{"formula": "N_O defect in amorphous InGaZnO4 with a low mass density of 5.24 g cm⁻³", "case": "at an O site originally bonded to Ga at 1.82 Å, In at 2.15 Å, In at 2.19 Å, Fermi level at the conduction band minimum, against ½N2 and ½O2", "xc": "DD-PBE0", "remark": "a learned potential made the glass; not checked against measurements, and a related check on crystals missed; a single hole may be bound too weakly; one site in one model", "E_form, charge state 0 [eV]": 4.82}
{"formula": "CCHCHCCHC adsorbate on Ru(0001)", "xc": "rev-vdW-DF2", "remark": "this method missed its lab check", "energy of formation from CH4(g) and H2(g) [eV]": 5.24}
{"formula": "CH3NCH adsorbate on Mo(321)", "xc": "r²SCAN+rVV10//rev-vdW-DF2", "remark": "the same calculation in rev-vdW-DF2 missed its lab check", "formation energy w.r.t. CH4(g) + NH3(g) + H2(g) [eV]": 0.87}
{"formula": "Al(N(CH3)3) adsorbed on Rh(111)", "xc": "rev-vdW-DF2", "remark": "this method missed its lab check", "formation energy referenced to solid Al and gas-phase CH4, NH3 and H2 [eV]": -0.11}
{"formula": "BC adsorbate on Ir(211)", "xc": "optB88-vdW//rev-vdW-DF2", "remark": "the same calculation in rev-vdW-DF2 missed its lab check", "formation energy w.r.t. BH3(g) + CH4(g) + H2(g) [eV]": -0.41}